Mn at the Σ17 (410)[001] symmetric tilt grain boundary in fcc Cu, solute in place of Cu, solute density per area 3.79 nm⁻² / PBEsol + Landauer transport (remark: the same calculation in r2SCAN missed its lab check on pure metals' clean boundaries; the functionals differ widely on the added resistance; what a magnetic solute adds depends strongly on the functional; may not be converged) / excess specific resistance relative to the clean boundary 0.060 fΩ m² / resistance-area product 0.188 fΩ m² / mean electron reflection probability 17.7 % / Landauer conductance divided by cross-sectional area 0.9376 ×10¹⁵ S/m²
Mg at the Σ9 (114)[1-10] symmetric tilt grain boundary in bcc Mo, solute in place of Mo, solute density per area 1.19 nm⁻² / LAK + Landauer transport (remark: the same calculation in r2SCAN missed its lab check on pure metals' clean boundaries; may not be converged) / excess specific resistance relative to the clean boundary 0.010 fΩ m² / resistance-area product 0.968 fΩ m² / mean electron reflection probability 53.4 % / Landauer conductance divided by cross-sectional area 0.5517 ×10¹⁵ S/m²
Sc substituting for Al at the Σ11 (113)[1-10] symmetric tilt grain boundary in L12 Al3Sc, GB solute coverage = 0.9 atoms nm⁻² / LAK + Landauer transport (remark: the same calculation in r2SCAN missed its lab check on pure metals' clean boundaries; may not be converged) / excess specific resistance relative to the clean boundary -0.15 fΩ m² / resistance-area product 1.63 fΩ m² / mean electron reflection probability 48.2 % / Landauer conductance divided by cross-sectional area 0.2958 ×10¹⁵ S/m²
fluorine impurity at the Σ5 (210)[001] symmetric tilt boundary in fcc iridium, solute in place of Ir, solute density per area 3.03 nm⁻² / LAK + Landauer transport (remark: the same calculation in r2SCAN missed its lab check on pure metals' clean boundaries; the solute changed the boundary's structure) / excess specific resistance relative to the clean boundary 0.35 fΩ m² / resistance-area product 0.837 fΩ m² / mean electron reflection probability 62.8 % / Landauer conductance divided by cross-sectional area 0.7504 ×10¹⁵ S/m²